Simulation summary

diffusion of the pair of substitutional Cu and a vacancy on Al sites along the Σ3 (111)[1-10] symmetric tilt grain boundary in CsCl-type IrAl / DFT-r2SCAN (remark: not checked against measurements) / ΔE_seg (reference: same defect in bulk IrAl, negative = segregation favored): 2.64 eV